At the PBE+U level, Eu2Rh3Zn2Al7 [Cmcm] shows a net magnetic moment μ of 1.0 μB per atom.